compound, space group, case, theory, remark, strain perpendicular to the slip plane at a shear strain of 42% [%], strain perpendicular to the slip plane at a shear strain of 45.5% [%], strain perpendicular to the slip plane at a shear strain of 49% [%], strain perpendicular to the slip plane at a shear strain of 50.5% [%], strain perpendicular to the slip plane at a shear strain of 52.5% [%], strain perpendicular to the slip plane at a shear strain of 56% [%]
cubic CoSi2, Fm-3m, "CaF2-type, under pure shear stress on (110) along [1-10]", DFT-r2SCAN, past the first instability in r2SCAN, 6.3, 7.6, 9.1, 9.9, 11.0, 13.0